Formula & Symmetry & Case & Method & Remark & Result \\
\hline
alumina & Cm & neutral O vacancy defect (2-fold site), 30-atom cell, O-rich growth conditions & HSE06 hybrid DFT & doubtful: it includes the strain energy of another functional's geometry & E_form 5.8 eV \\
copper(II) hexafluorosilicate & P-1 & O substitutional on F (site 1 of 3), 16.7% O substitution & PBEsol+D3 & - & total spin magnetic moment of the cell 2 μ_B; largest local spin magnetic moment μ_spin 0.744 μ_B \\
Ti5Ru4Rh & P4/mmm & - & GGA-PBEsol & - & electronic density of states near the Fermi level (within about 0.2 eV) 0.400 states/eV per atom \\
ScW & P4/nmm & (001) face, thickness t = 15.0 Å & r²SCAN+SOC & - & surface energy γ 0.8 J/m^2 \\
InSn3 & P6_3/mmc & - & WC & - & cell volume per atom 27 Å^3/atom \\
GeSi2 & P2/m & neutral Ge vacancy defect (site 1 of 2), 48-atom cell, Ge-rich growth conditions & HSE06 hybrid DFT & doubtful: it includes the strain energy of another functional's geometry & E_form 4.2 eV \\
Mg2CdHgSe4 & Cm & - & HSE06 hybrid DFT & - & electron band mass 0.15 m0 \\
MgTiZn6 & P4/mmm & - & AM05 & - & electronic density of states near the Fermi level (within about 0.4 eV) 0.526 states/eV per atom \\